Computed values

formula & system & functional & remark & result \\
\hline
amorphous InGaZnO4 of low density (5.53 g/cm³) & O atom (bonded to 3 Ga; 3.93 Å from the defect) at an O vacancy holding one H (charge -1; as H on metal; the missing O was bonded to 1 Ga and 2 Zn; nearest metals Zn at 1.2 Å, Zn at 1.8 Å, Ga at 1.9 Å, Zn at 3.3 Å and Ga at 3.8 Å) & DFT-r2SCAN & such values missed their lab check; a learned potential made the glass; it may ionize in a larger cell; metals trap two of the electrons, and in HSE06 such forms are almost never as stable as charge +1 & nuclear quadrupole coupling constant C_Q of ¹⁷O 4.09 MHz; quadrupolar asymmetry 0.66 \\
amorphous indium gallium zinc oxide with an atomic ratio of In:Ga:Zn = 3:2:1 & O atom (neighbours Ga at 1.86 Å (which has 4 O), Ga at 1.98 Å (5 O), In at 2.18 Å (6 O), In at 2.26 Å (5 O); 3.97 Å from the defect) at an O vacancy (charge 0; the missing O was bonded to 2 In and 1 Ga; nearest metals In at 1.7 Å, In at 1.9 Å, Ga at 2.6 Å, Ga at 3.1 Å and Ga at 3.4 Å) & LAK on r2SCAN geometries & such values missed their lab check; a learned potential made the glass & nuclear quadrupole coupling constant C_Q of ¹⁷O -1.98 MHz; quadrupolar asymmetry 0.58 \\
amorphous oxide of In and Ga in the atomic ratio 2:1 & O atom (bonded to 3 In; 3.51 Å from the defect) at an O vacancy (charge +2; the missing O was bonded to 3 In; nearest metals In at 1.8 Å, In at 2.1 Å, In at 2.5 Å, In at 3.3 Å and Ga at 3.3 Å) & HSE06 on r2SCAN geometries & such values missed their lab check; a learned potential made the glass; includes a lasting rearrangement of the glass & nuclear quadrupole coupling constant C_Q of ¹⁷O 6.18 MHz \\
amorphous In-Ga-Zn oxide (In:Ga:Zn = 2:3:1) & O atom (bonded to 1 In and 2 Ga at 1.82 to 2.14 Å), defect-free, quenched sample 7 & HSE06 on r2SCAN geometries & such values missed their lab check; a learned potential made the glass & nuclear quadrupole coupling constant C_Q of ¹⁷O 4.35 MHz \\
amorphous oxide of In and Zn in the atomic ratio 5:1 & O atom (bonded to 3 In at 2.09 to 2.19 Å) (the lower in coupling of 2 such), defect-free quenched configuration #7 & DFT-r2SCAN & such values missed their lab check; a learned potential made the glass & nuclear quadrupole coupling constant C_Q of ¹⁷O -2.69 MHz; quadrupolar asymmetry 0.87 \\
amorphous In-Ga-Zn oxide (In:Ga:Zn = 10:1:1) & O atom (bonded to 3 In and 1 Zn; 3.17 Å from the defect) at an O vacancy (charge +2; the missing O was bonded to 2 In and 1 Zn; nearest metals Zn at 1.9 Å, In at 2.2 Å, In at 2.3 Å, In at 3.2 Å and In at 3.5 Å) & LAK on r2SCAN geometries & such values missed their lab check; a learned potential made the glass & nuclear quadrupole coupling constant C_Q of ¹⁷O -3.52 MHz \\
amorphous Ga-Zn oxide (Ga:Zn = 2:1) & O atom (bonded to 2 Ga and 1 Zn; 2.87 Å from the defect) at interstitial H (charge +1; as a hydroxyl; nearest metals Ga at 2.4 Å, Zn at 2.5 Å, Zn at 2.6 Å, Ga at 2.8 Å and Ga at 3.1 Å) & DFT-r2SCAN & such values missed their lab check; a learned potential made the glass & nuclear quadrupole coupling constant C_Q of ¹⁷O 5.22 MHz; quadrupolar asymmetry 0.84 \\
amorphous In-Ga-Zn oxide (In:Ga:Zn = 1:3:6) & O atom (bonded to 1 Ga and 2 Zn; 2.55 Å from the defect) at an O vacancy with one H 2.3 Å away (charge -1; as H on metal; the missing O was bonded to 1 Ga and 3 Zn; the metals nearest to the vacant site are Ga at 1.5 Å, Zn at 1.7 Å, Zn at 1.7 Å, Zn at 2.6 Å and In at 3.4 Å) & HSE06 on r2SCAN geometries & such values missed their lab check; a learned potential made the glass; metals trap two of the electrons, and in HSE06 such forms are almost never as stable as charge +1 & nuclear quadrupole coupling constant C_Q of ¹⁷O 5.06 MHz \\